DFT results

In3AsSb2 in P3m1 by DFT (PBEsol) (remark: doubtful) -> density of states within about 0.4 eV of the Fermi energy 0.061 states/eV per atom
SbNi2AlO6 in R3, Sn substituting for Al, 1 in 4 by DFT (PBE) -> unit-cell parameter a 5.154 Å, cell parameter along the c axis 13.85 Å, average distance from the impurity site to the 6 nearest atoms 2.098 Å, change in average atomic volume 3.676 %
TaNbO5 in Pm, #6 by DFT (PBEsol) -> unit-cell parameter a 3.840 Å, lattice parameter b 3.857 Å, cell parameter along the c axis 6.788 Å
Sn4S5Te3 in Cm by DFT (PBE) -> density of states within about 0.4 eV of the Fermi energy 0.247 states/eV per atom